Calculated properties

* In2NSb in R3m: GGA-PBEsol lattice constant a 3.883 Å, lattice constant c 21.62 Å, density 6.448 g/cm³, mean distance to the nearest neighbour 2.344 Å, shortest distance between two atoms 2.155 Å
* Hf2ZrIn3C6 in P2/m: GGA-PBEsol density of states within about 0.4 eV of the Fermi level 0.434 states/eV per atom, energy of mixing from ZrInC2 and HfInC2 in the P2/m structure -2.949 meV/atom
* (11-20)-oriented ZnSiN2 surface in R3m, 9.3 Å thick film: PW91 electron affinity 4.08 eV
* In3Te4 in R-3m: rVV10 density of states within about 0.4 eV of the Fermi level 0.331 states/eV per atom